- pristine Rh(111), band of the in-plane vibration of H bonded to three Rh (the lower in wavenumber of 2 such; one mode per cell) at the reacting site before the step Cl* + H* → HCl (earlier: HCl dissociates at a bond to H), cell covering 1.0 square nanometres: r2SCAN+rVV10 (remark: not checked against measurements) IR intensity per cell with the field normal to the surface 0.0 km/mol
- W(110) with 0.5 ML O in threefold hollows, (2×1), band of the symmetric C-H stretch of CH3 bonded to N (one mode per cell) at the reacting site after the step SiMe3(NMe2) → SiMe3* + NMe2*, cell covering 1.1 square nanometres: PBEsol (remark: not checked against measurements; the product may have lower forms) IR intensity per cell with the field normal to the surface 5.9 km/mol
- bare (110) facet of InP, band of the Mo-P stretch of P bonded to three In and Mo (mixed with the motion of the slab's own bonds; one mode per cell) at the reacting site after the step MoO2Cl2 → MoO2Cl* + Cl*, cell covering 1.5 square nanometres: PBEsol (remark: not checked against measurements; the product may have lower forms; rough, from few k-points) absolute IR intensity A per cell (E ∥ surface, both directions summed) 200 km/mol
- α-cristobalite SiO2(101) with 4.9 single silanols per nm², band of the antisymmetric Si-O stretch of O bonded to two Si (one mode per cell) at the reacting site after the step O-H* + SiMe3(OEt) → O-SiMe2(OEt)* + CH4, 1.6 nm² cell: rev-vdW-DF2 (remark: not checked against measurements; the product may have lower forms) IR intensity per cell with the field normal to the surface 330 km/mol
- (2×1) Ge(001) with H termination everywhere else, band of the wag of H bonded to B and Ge (mixed with the rock of BH2 bonded to two Ge; twist of BH2 bonded to two Ge; one mode per cell) at the reacting site after the step B2H6(g) → BH3* + BH3(g) (at the two atoms of one dimer (bare Ge and bare Ge)), cell covering 2.6 square nanometres: rev-vdW-DF2 (remark: not checked against measurements; the product may have lower forms) IR intensity per cell with the field normal to the surface 0.0 km/mol
- bare monoclinic HfO2(-111), band of the torsion of CH3 bonded to N (mixed with the skeletal bend at N bonded to two C and Hf; the 2nd highest in wavenumber of 3 such; one mode per cell) at the reacting site after the step SiMe2(NMe2)2 → SiMe2(NMe2)* + NMe2*, 1.3 nm² cell: PBEsol (remark: not checked against measurements; the product may have lower forms; rough, from few k-points) absolute IR intensity A per cell (E ∥ surface, both directions summed) 5.2 km/mol
- otherwise H-covered Si(110), band of the Si-H stretch of SiH bonded to three Si (4 modes per cell) beside the reacting site before the step SnCl4(g) → SnCl3* + Cl* (at two bonded surface atoms (bare Si and bare Si)), 1.3 nm² cell: rev-vdW-DF2 (remark: not checked against measurements) IR intensity per cell with the field normal to the surface 38 km/mol
- amorphous InGaZnO4 with 6.9 OH per nm², band of the Ga-O stretch of OH bonded to Ga (2 modes per cell) at the reacting site after the step O-HfCl3* + H2O → O-HfCl2(OH)* + HCl (earlier: HfCl4 binds at O-H and loses Cl as HCl), 1.2 nm² cell: r2SCAN+rVV10 (remark: not checked against measurements; one small patch, and a learned potential made the glass; other bonds also changed, which the equation doesn't show; the product may have lower forms) IR intensity per cell with the field normal to the surface 18 km/mol